First-principles data

r²SCAN predicts that B2 VRu has a density of states within about 0.2 eV of the Fermi level of 1.558 states/eV per atom and a mean Fermi velocity of 3.195 10⁵ m/s.